underdense amorphous InGaZnO4 of density 4.75 g/cm³, O atom (bonded to 1 In, 1 Ga and 2 Zn at 1.90 to 2.29 Å), non-defective cell, melt-quench realization 8 by LAK on r2SCAN geometries (remark: such values missed their lab check; a learned potential made the glass) -> ¹⁷O quadrupole coupling C_Q (eQV_zz/h) -2.22 MHz